{"formula": "hexagonal CaHf3N4", "sg": "P63/mmc", "case": "neutral hafnium self-interstitial (Hf_i), 48-atom simulation cell", "xc": "HSE06 hybrid DFT", "DOS within ~0.4 eV of EF [states/eV per atom]": 0.207}
{"formula": "cubic BaAuGe", "sg": "P213", "case": "platinum dopant on a gold site (PtAu), doped with 12.5% platinum", "xc": "r2SCAN meta-GGA", "DOS within ~0.4 eV of EF [states/eV per atom]": 0.450}